{"compound": "Ge3SnO8", "space_group": "Cmmm", "method": "PET-OMat-S (machine-learned potential)", "orientation-averaged phonon thermal conductivity at 300 K [W/mK]": 20.57, "isotopically pure lattice thermal conductivity κ_pure at 300 K, averaged over x, y and z [W/mK]": 21.35}